crystal & symmetry & system & method & remark & result \\
\hline
wurtzite-stannite copper zinc tin sulphide & - & - & evGW0@r2SCAN & - & calculated HOMO-LUMO energy gap ΔE$_{HL}$ 0.495 eV \\
ordered In$_{0.5}$Al$_{0.5}$As$_{0.25}$Sb$_{0.75}$ & Cm & Te$_\text{As}$ (next to 3 Al and 1 In), 1 of 6 replaced & PBEsol & - & calculated HOMO-LUMO energy gap ΔE$_{HL}$ 0.000 eV \\
LaTaN$_{2}$O & Fmm2 & Si$_\text{N}$ (6-fold site), 1 of 16 replaced & PBEsol & - & calculated HOMO-LUMO energy gap ΔE$_{HL}$ 0.000 eV \\
SnGe2Si7 & P1 & neutral Ge vacancy (site 2 of 2), 30-atom cell & HSE06 & - & calculated HOMO-LUMO energy gap ΔE$_{HL}$ 0.000 eV \\
Ge2Si7C & Imm2 & Sn substituting for Ge (next to 2 C and 2 Si), 25% Sn & LDA & - & calculated HOMO-LUMO energy gap ΔE$_{HL}$ 0.000 eV \\
Ba2TiSnO6 & Fm-3m & V substituting for Sn, 1 in 4 & DD-r2SCANH & - & calculated HOMO-LUMO energy gap ΔE$_{HL}$ 3.169 eV; total magnetic moment per cell 1 Bohr magnetons; highest spin moment of any atom 0.963 Bohr magnetons \\
Ca$_{2}$YAgSe$_{4}$ & P2/m & V$_\text{Ag}^{0}$, 32-atom simulation cell & HSE06 & - & calculated HOMO-LUMO energy gap ΔE$_{HL}$ 0.000 eV \\
3R β-CuCNS & - & Sb$_\text{C}$, 1 of 8 replaced & HSE06 & - & calculated HOMO-LUMO energy gap ΔE$_{HL}$ 1.237 eV; total magnetic moment per cell 1 Bohr magnetons; highest spin moment of any atom 0.599 Bohr magnetons \\
cadmium metastannate & R32 & Ag$_\text{Cd}$, 1 of 6 replaced & LDA & - & calculated HOMO-LUMO energy gap ΔE$_{HL}$ 0.000 eV \\
Rb2P3 & Fmmm & neutral P vacancy (site 2 of 2), 30-atom cell & DD-r2SCANH & - & calculated HOMO-LUMO energy gap ΔE$_{HL}$ 1.331 eV; total magnetic moment per cell 1 Bohr magnetons; highest spin moment of any atom 0.267 Bohr magnetons \\
InSiTe3 & P-31m & - & rVV10 & - & calculated HOMO-LUMO energy gap ΔE$_{HL}$ 0.135 eV \\
K$_{2}$PbHfSe$_{4}$ & P2/m & K$_\text{Pb}^{0}$, 32-atom simulation cell & DD-RSH-CAM & - & calculated HOMO-LUMO energy gap ΔE$_{HL}$ 0.000 eV \\
triclinic La$_{2}$W$_{2}$O$_{9}$ & - & Lu$_\text{W}$ (6-fold site), 1 of 4 replaced & DD-r2SCANH & - & calculated HOMO-LUMO energy gap ΔE$_{HL}$ 3.047 eV; total magnetic moment per cell 3 Bohr magnetons; highest spin moment of any atom 0.870 Bohr magnetons \\
NiTi$_{2}$O$_{5}$ & Cmcm & V$_\text{O}^{0}$ (next to 2 Ni and 2 Ti), 48-atom simulation cell & HSE06 & - & calculated HOMO-LUMO energy gap ΔE$_{HL}$ 0.176 eV; total magnetic moment per cell 10 Bohr magnetons; highest spin moment of any atom 1.729 Bohr magnetons \\
ScGa$_{3}$Al$_{3}$N$_{7}$ & Cm & V$_\text{N}^{0}$ (site 5 of 7), 42-atom simulation cell & DD-RSH-CAM & - & calculated HOMO-LUMO energy gap ΔE$_{HL}$ 1.721 eV; total magnetic moment per cell 1 Bohr magnetons; highest spin moment of any atom 0.152 Bohr magnetons \\
Mo4SSe5Te2 & P1 & neutral Se vacancy (site 5 of 5), 24-atom cell & r2SCAN & - & calculated HOMO-LUMO energy gap ΔE$_{HL}$ 0.026 eV \\
PbSnSSe & P2/m & Pb$_\text{i}^{0}$, 32-atom simulation cell & LDA & - & calculated HOMO-LUMO energy gap ΔE$_{HL}$ 0.000 eV \\
AgBC$_4$N$_4$ & P$\bar{4}$3m, No. 215 & Cu incorporated on the B sublattice, 1/4 substitution & r2SCAN+D3(BJ)-ATM & - & calculated HOMO-LUMO energy gap ΔE$_{HL}$ 1.602 eV \\
Mn$_{2}$CoAl & F$\bar{4}$3m & Ru$_\text{Co}$, 1 of 8 replaced & r2SCAN+rVV10 & - & calculated HOMO-LUMO energy gap ΔE$_{HL}$ 0.000 eV \\
Ca$_{6}$Sn$_{2}$O & Fm$\bar{3}$m & Mn$_\text{Sn}$, 1 of 8 replaced & PBEsol & doubtful: the moment doesn't fit the electron count, so bands are partly filled on this k-mesh & calculated HOMO-LUMO energy gap ΔE$_{HL}$ 0.000 eV \\
Cd7S4Se2Te & R3m & neutral S-on-Se antisite (site 2 of 2), 42-atom cell & r2SCAN+rVV10 & - & calculated HOMO-LUMO energy gap ΔE$_{HL}$ 0.165 eV \\
Sn$_{6}$Ge$_{3}$Si$_{5}$ & Cm & Ga$_\text{Sn}$ (site 3 of 6), 1 of 18 replaced & HSE06 & - & calculated HOMO-LUMO energy gap ΔE$_{HL}$ 0.000 eV \\
CaCuAs & P63/mmc & Te substituting for As, 1 in 8 & r2SCAN+D3(BJ)-ATM & - & calculated HOMO-LUMO energy gap ΔE$_{HL}$ 0.000 eV \\
AgTaO3 & R-3c & neutral Ag vacancy, 40-atom cell & PBE0 & - & calculated HOMO-LUMO energy gap ΔE$_{HL}$ 0.000 eV; total magnetic moment per cell 1 Bohr magnetons; highest spin moment of any atom 0.109 Bohr magnetons \\
Be$_{3}$CdZn$_{2}$Te$_{6}$ & P3m1 & Br$_\text{Te}$ (site 2 of 6), 1 of 24 replaced & HSE06 & - & calculated HOMO-LUMO energy gap ΔE$_{HL}$ 0.000 eV \\
CdZn$_{5}$Te$_{6}$ & P3m1 & V$_\text{Zn}^{0}$ (site 5 of 5), 36-atom simulation cell & HSE06 & - & calculated HOMO-LUMO energy gap ΔE$_{HL}$ 0.000 eV \\
MgZnSn3O8 & Cm & neutral Sn vacancy (site 1 of 2), 26-atom cell & r2SCAN & - & calculated HOMO-LUMO energy gap ΔE$_{HL}$ 0.597 eV \\
braggite PdPt$_{3}$S$_{4}$ & - & Cl$_\text{S}$, 1 of 16 replaced & LDA & - & calculated HOMO-LUMO energy gap ΔE$_{HL}$ 0.000 eV \\
Mg2AgInS4 & I-42m & Bi substituting for S, 5% Bi & PBEsol & - & calculated HOMO-LUMO energy gap ΔE$_{HL}$ 0.257 eV \\
Hg$_{6}$ZnSe$_{3}$Te$_{4}$ & Cm & Se$_\text{Hg}^{0}$ (site 5 of 6), 42-atom simulation cell & r2SCAN & - & calculated HOMO-LUMO energy gap ΔE$_{HL}$ 0.000 eV \\
Tl$_{3}$ClBr$_{2}$ & C2/m & S$_\text{Cl}$, 1 of 5 replaced & HSE06 & - & calculated HOMO-LUMO energy gap ΔE$_{HL}$ 0.000 eV \\
2H-WTe2 & P63/mmc & Ru substituting for W, 25% Ru & LDA & doubtful: the moment doesn't fit the electron count, so bands are partly filled on this k-mesh & calculated HOMO-LUMO energy gap ΔE$_{HL}$ 0.000 eV \\